Crystal & Case & Method & Remark & Result \\
\hline
gas-phase protolysis NiH(tmeda)Cl + H2 → NiH2(tmeda) + HCl & tmeda: tetramethylethylenediamine & PBE0-D3(BJ)//ωB97X-D3(BJ) & the same calculation in ωB97M-V missed its lab check on activation energies; the saddle lies below the separated products; a ground state's spin is unsure & activation enthalpy at 298 K (from separated reactants, singlet path) 80.0 kJ/mol \\
NF₃/monoclinic HfO₂(001) adsorption system, bare surface & coverage 0.95 per nm², reacted: split into N (on O) and 3 × F (on Hf), 3 F-N bonds opened & r2SCAN+rVV10 & not checked against measurements; the surface is metastable, as it has a lower form; other products may be lower & reactive adsorption energy from the gas (negative if exothermic) -8.55 eV \\
homogeneous gas reaction in which SiF₃CH₂CH₃ and Zn(C₂H₅)₂ swap ligands to yield SiF₂(CH₂CH₃)₂ and Zn(C₂H₅)F & - & transition-state theory with Eckart tunneling on ωB97M-V//ωB97X-D3(BJ) & not checked against measurements & log10 of the rate constant in cm³ molecule⁻¹ s⁻¹ (100 °C, high-pressure limit) -30.1; log10 of the rate constant in cm³ molecule⁻¹ s⁻¹ (200 °C, high-pressure limit) -27.1; log10 of the rate constant in cm³ molecule⁻¹ s⁻¹ (300 °C, high-pressure limit) -25.2; log10 of the rate constant in cm³ molecule⁻¹ s⁻¹ (400 °C, high-pressure limit) -23.7 \\
m-O₂Zr & oxygen monovacancy (V_O), neutral defect on a triply coordinated O site, averaged over crystal directions & HSE06 (partly with r2SCAN force constants) + T-matrix and Boltzmann transport & the same calculation in r2SCAN missed its lab check; the change in the bonds probably reaches beyond the atoms calculated; the host's anharmonic force constants fit less well than usual; a lower structure may have been missed; this charge state may not be the stable one & lattice thermal conductivity at 300 K (1e17 defects/cm³) 10.6 W/(m K); lattice thermal conductivity at 300 K (1e18 defects/cm³) 10.6 W/(m K); lattice thermal conductivity at 300 K (1e19 defects/cm³) 10.5 W/(m K); lattice thermal conductivity at 300 K (1e20 defects/cm³) 9.57 W/(m K); lattice thermal conductivity at 300 K (1e21 defects/cm³) 6.42 W/(m K) \\
pristine tungsten (110) substrate & I atom (bonded to Si, and to W of the surface; one of 2 alike) of intact adsorbed SiH2I2, adsorption density 0.88 nm⁻² & r2SCAN on r2SCAN+rVV10 geometries & at best metastable, as a reacted form is lower & Bader charge of I (ground state) -0.42 e; Bader charge of I (with the core hole, counting its charge) -0.01 e; adsorbate's gain of Bader electrons with the core hole (which overstates the charge transfer) 0.76 \\
H adatom on Rh(211) precovered with 2.2 hexafluoroacetylacetonate per nm² & 1.78 nm² cell, hfac: hexafluoroacetylacetonate & RPBE//rev-vdW-DF2 & the same calculation in rev-vdW-DF2 missed its lab check on clean surfaces; the layer rearranges into a lower form than its reference; the search may have missed a lower arrangement of the layer & formation energy (against H2(g)) -0.28 eV \\
SnSSe (S/Sn/Se, bottom to top) atop monolayer SnSe₂, AbC BaC stacking & stacking listed bottom to top, anions in uppercase, layers strained to a common in-plane lattice constant & r2SCAN+rVV10 & not checked against measurements & valence band maximum relative to the vacuum above (at 0.24 of the way from Γ to M) -6.028 eV; share of the valence band maximum on layer 1 from the bottom 99 %; share of the valence band maximum on layer 2 from the bottom 1 %; conduction band minimum relative to the vacuum above (at M) -5.173 eV; share of the conduction band minimum on layer 1 from the bottom 30 %; share of the conduction band minimum on layer 2 from the bottom 70 % \\
the aqueous cleavage of the Si-O bond of SiF3-OZr(OH)3 (a cluster model of a silicate of Zr) by F⁻ & 3 further explicit waters, etchant at 1 mol/L, associative path & PBE0-D3(BJ)/SMD//B3LYP-D4 & this method missed its lab check; the change with temperature is unreliable; the metal has fewer neighbors than in many solids, so may react far more easily than its film; the metal may hold too few waters; forms with a further bridge, which can be much lower, were left out & log10 of the Eyring rate per bond in s⁻¹ (80 °C, 1 mol/L of etchant) 7.1 \\